Computed values

orthorhombic LiTlSe (Pnma) was studied in DFT (r2SCAN), where its average volume per atom equals 23.6 A^3/atom.

Within hybrid DFT (HSE06), hexagonal Ca4Cu3In2P5 (P-6m2) is found to have a calculated direct band gap of 1.15 eV and a crystal density of 4.18 g/cm³.

ThMoCN2 (Cc) was studied in DFT (r2SCAN), where its net spin moment equals 0.00 μB per atom.

Within phonons alone in r2SCAN, at 300 K, tetragonal Ni2AlSi (P4/mmm) is found to have an electronic mean free path ℓ at room temperature calculated with r²SCAN of 18.5 nm.

tetragonal SrSiP2 (I-42d) was studied in DFT-PBE, where its net spin moment equals 0.00 μB per atom.

Within PBEsol, Reuss's bound at 300 K, orthorhombic Y2Hg3Pb3 (Pmmm) is found to have a Reuss-averaged bulk modulus at room temperature (PBEsol) of 59.1 GPa.

RhVO4 (I41md) was studied in hybrid DFT (HSE06), where its calculated Eg equals 1.31 eV.

Within hybrid DFT (HSE06), rhombohedral LiScTe2 (R-3m) is found to have a calculated direct band gap of 2.07 eV.

BiAsTeSe2 (P3m1) was studied in r2SCAN+D4, where its heat of formation equals -0.23 eV per atom.

Within DFT (r2SCAN), tetragonal Sr7Mg (P4/mmm) is found to have a net spin moment of 0.00 μB per atom.

orthorhombic PSeCl9 (Ima2) was studied in r2SCAN+D4, where its heat of formation equals -0.68 eV per atom.

orthorhombic TlBiSCl2 (Pnma) was studied in DD-RSH-CAM with spin-orbit coupling, where its calculated Eg equals 2.45 eV.